Simulation summary

Au1 Fe1 Ga2 (space group P4/mmm) | PBE (remark: without LO-TO splitting) | maximum zone-center phonon frequency (no LO-TO splitting): 226 cm-1